Computed values

- Hf3Zr3CoBi2 (P-62m): SevenNet-l3i5 (machine-learned potential) C44 44.33 GPa, ν (Hill average) 0.371, polycrystalline longitudinal elastic wave velocity vl 3.794 km/s, transverse wave speed cT in a polycrystalline solid 1.717 km/s, elastic-constant Debye temperature TD 205.7 K
- Ni2Co2Fe3Mn3 (P4mm, #99), under biaxial strain of -2.25% in the (001) plane: SOGGA (remark: doubtful) D(E) averaged from about 0.2 eV below to about 0.2 eV above EF 1.370 states/eV per atom, spin polarization near EF 10.41 %, max. atomic spin moment ms 2.173 μ_B
- Ti3HfSi2C6 (P3m1, #156): DFT-r2SCAN (remark: doubtful: it includes the strain energy of another functional's geometry) E_form -0.27 eV/atom
- Zr3Co4Ge4 (Immm): PET-OMat-S (machine-learned potential) E_form -0.65 eV/atom
- thortveitite-type Cu2As2O7, +1.6% uniaxial strain parallel to [001]: PET-OMat-S (machine-learned potential) energy relative to the unstrained structure 0.482 meV atom⁻¹, σ (uniaxial, tension positive) 0.751 GPa
- Zr3V2C3N2 (I4/mmm): DFT-r2SCAN V/N 11.2 Å³/atom
- BSe (R-3m, #166), pressurized to 3 GPa: HSE06+D3 average electron effective mass 0.32 m₀
- Zr2HfN (Cmmm, #65): r²SCAN+rVV10 D(E) averaged from about 0.2 eV below to about 0.2 eV above EF 0.476 states/eV per atom, Fermi-surface average of vF 4.282 10⁵ m/s